DFT results

| compound | symmetry | case | method | remark | result |
|---|---|---|---|---|---|
| the reaction CO2* → CO* + O* on Ru(0001) precovered with 5.9 CO per nm² | - | 1.02 nm² cell | harmonic transition-state theory on optB88-vdW//rev-vdW-DF2 | the same calculation in rev-vdW-DF2 missed its lab check on clean surfaces' barriers | log10 of the forward rate constant in s⁻¹ at 200 °C 11.1; log10 of the forward rate constant in s⁻¹ at 300 °C 11.6; log10 of the forward rate constant in s⁻¹ at 400 °C 11.9; log10 of the reverse rate constant in s⁻¹ at 300 °C, per site at unit coverages -0.7 |
| gas-phase reaction e + GeF₂Br₂ → GeF₂Br + Br⁺ + 2e | - | - | r²SCAN-D4//ωB97X-D3(BJ) | not checked against measurements | thermochemical reaction threshold ΔE(0 K) 15.05 eV |
| InGaZnO₄:W (R3m, 11.1% substitution on the Zn site, [W] = 1.4×10²¹ cm⁻³) | - | Ga/Zn layer-ordered crystal, periodic neutral dopants on Cs sites, pristine r2SCAN cell, no SOC | TASK on r²SCAN geometries | not checked against measurements | calculated majority-spin in-gap impurity band centroid above the valence band edge 2.47 eV; calculated lowest energy of the dopant-induced majority-spin band in the gap, referenced to the top of the valence band 2.44 eV; calculated highest energy of the dopant-induced gap band in the majority spin channel with respect to the VBM 2.50 eV; occupancy of the majority-spin in-gap impurity band 100 %; weight of the majority-spin in-gap impurity states on the W site 71 %; contribution from the neighbours of W to the impurity band in the band gap (majority spin) 17 % |
| the gas-phase reaction MoCl5 + Si(NH2)(OSiH3)3 → Mo(NH2)Cl4 + SiCl(OSiH3)3 | - | second reactant: a molecular model of an amino group on oxide; surface modeled: silicon oxynitride | PW6B95-D3(BJ)//ωB97X-D3(BJ) | not checked against measurements | ΔrH(298 K) -49.0 kJ mol⁻¹ |
| adsorbed copper cluster of 4 atoms on clean ZrN(100) | - | lowest-energy geometry found, no chemical reaction with the support | r²SCAN+rVV10 | this method missed its lab check; the flat form isn't level | binding energy per atom relative to isolated adatoms (positive = bound) 0.66 eV; detachment energy of one atom to an isolated adatom 1.19 eV; formation energy per atom relative to the bulk metal 1.00 eV; Eb = (E_slab + n E_atom − E_cluster/slab)/n 3.14 eV; fragmentation energy, N → 2 + 2 atoms, both fragments adsorbed 1.16 eV |
| otherwise H-covered Si(001)-2×1 | - | reaction Cl* + H* → HCl(g) (recombinative desorption) with one atom from each of two neighbouring top atoms that aren't dimerised (GeH-Cl and GeH-H), 2.36 nm² cell | transition-state theory on rev-vdW-DF2//r²SCAN+rVV10 | r2SCAN+rVV10 missed its lab check on barriers; a higher saddle may lie on the way; a lower path may exist; the surface rearranged as it relaxed | log10 of the rate constant in s⁻¹ at 400 °C 1.8; log10 of the rate constant in s⁻¹ at 600 °C 4.4; log10 of the rate constant in s⁻¹ at 800 °C 6.0; log10 of the rate constant in s⁻¹ at 1000 °C 7.1 |
| gas-phase bond fission of CHF₂CH₂ yielding C₂H₃F + F | - | parent molecule: 2,2-difluoroethyl radical | ωB97M-V//ωB97X-D3(BJ) | not checked against measurements | bond strength (BDE, 0 K) 2.27 eV |
| CuAl2 | I4/mcm | free-standing 1.41 nm thick (110) film, 13 atomic layers, both faces Al-terminated and cut 1.35 Å above the next Al layer | r2SCAN | - | optimized spacing between layers 1 and 2, counted from the top surface 1.264 Å; optimized spacing between layers 2 and 3, counted from the top surface 0.866 Å; optimized spacing between layers 3 and 4, counted from the top surface 0.702 Å |
| Si–Fe pair (neutral atoms, isolated) | - | most stable electronic state found, E = 0 for the dissociated atoms | scalar-relativistic MP2 | not checked against measurements | E_int at R = 0.5 Å 736.7 eV; E_int at R = 0.6 Å 426.9 eV; E_int at R = 0.7 Å 259.9 eV; E_int at R = 0.8 Å 154.7 eV; E_int at R = 0.9 Å 90.55 eV; E_int at R = 1 Å 53.08 eV |
| Fd-3m germanium host with tellurium impurities at 3.12% occupancy of the Ge site (1.4×10²¹ cm⁻³) | - | periodic neutral impurities, r2SCAN lattice of the undoped host, spin-orbit coupling neglected, conduction band minimum taken at the L point | r2SCAN | not checked against measurements | energy of the Γ valley above the CBM (undoped) -0.062 eV; shift of the Γ-point conduction band valley relative to EC after doping -0.010 eV; Ec(0.81 ΓX) − E_CBM in the undoped host 0.346 eV; doping-induced change in the Δ-valley energy (k = 0.81 ΓX) relative to the conduction band edge -0.109 eV |
| biaxially strained (+3.0%) clean Si(001)-(2×1) | - | reaction Ge (adatom) + Si (top layer) → Ge (top layer) + Si (adatom) (an adatom's exchange into the top layer), surface supercell of 2.51 nm² | transition-state theory on r²SCAN+rVV10 | not checked against measurements; a bare dimer is flat rather than buckled in some state; on this stretched face a flat dimer may be lower | log10 of the rate constant in s⁻¹ from the start of the path at 400 °C 2.8; log10 of the rate constant in s⁻¹ from the start of the path at 600 °C 5.2; log10 of the rate constant in s⁻¹ from the start of the path at 800 °C 6.7; log10 of the rate constant in s⁻¹ from the start of the path at 1000 °C 7.7 |
| the reaction N2* → 2 N* on Co(0001) | - | - | harmonic transition-state theory on r²SCAN+rVV10//rev-vdW-DF2 | the same calculation in rev-vdW-DF2 missed its lab check on barriers | log10 of the forward rate constant in s⁻¹ at 200 °C -8.3; log10 of the forward rate constant in s⁻¹ at 300 °C -4.7; log10 of the forward rate constant in s⁻¹ at 400 °C -2.3; log10 of the reverse rate constant in s⁻¹ at 300 °C, per site at unit coverages -1.0; reactive sticking coefficient at 300 °C (log10) -15.2 |